Computed values

Within r²SCAN, the (110) surface of CsPd2P4 (space group I4/mmm) is found to have a specific surface energy of 0.40 J/m². rhombohedral LiSiB6 (02-21) (space group No. 166) was studied in r²SCAN, where its specific surface energy equals 2.19 J/m². monoclinic Ag3CuS3 (001) (space group No. 11) was studied in r²SCAN, where its specific surface energy equals 0.23 J/m². Within r²SCAN, monoclinic HfMo7 (11-2) (space group No. 12) is found to have a specific surface energy of 2.98 J/m². Within r²SCAN, orthorhombic ZnBeTe2 (001) (space group No. 65) is found to have a specific surface energy of 0.30 J/m². Within r2SCAN+rVV10, monoclinic ZnGa2Cl4 (10-1) (space group No. 14) (remark: perhaps lowered by a distortion) is found to have a specific surface energy of 0.19 J/m². monoclinic ZnAl3GeN5 (10-1) (space group No. 4) was studied in r²SCAN, where its specific surface energy equals 2.16 J/m². orthorhombic CuMg4O5 (210) (space group No. 58) was studied in r2SCAN+U, where its specific surface energy equals 1.21 J/m². Within r²SCAN, the (0001) surface of Gd2NH (space group R-3m) (another cut) is found to have a specific surface energy of 0.67 J/m². Within r²SCAN, full-Heusler Co2HfGa (331) is found to have a specific surface energy of 2.41 J/m². hexagonal Ba3Ca2As3 (0001) (space group No. 193) was studied in r2SCAN+rVV10 (remark: may be polar), where its specific surface energy equals 0.65 J/m². Within r²SCAN, cubic ScCuSn (331) (space group No. 216) is found to have a specific surface energy of 1.65 J/m². orthorhombic Mg2Ta2Mo3N8 (112) (space group No. 36) was studied in GGA-PBEsol (remark: may be polar), where its specific surface energy equals 2.55 J/m². orthorhombic Y2AcSe4 (131) (space group No. 63) was studied in r²SCAN, where its specific surface energy equals 0.65 J/m². orthorhombic Al5As3S3 (210) (space group No. 33) was studied in r2SCAN+rVV10, where its specific surface energy equals 0.79 J/m². Within r²SCAN, the (111) surface of antiperovskite La3InN (space group Pm-3m) is found to have a specific surface energy of 1.05 J/m².